Calculated properties

When H|Si2Ge1|H at +2% strain with 12×10¹² electrons per cm² is calculated with Quantum ESPRESSO (PBE, charged gate), the Stark shift ΔEg is -93 meV and the CET is 1.70 nm.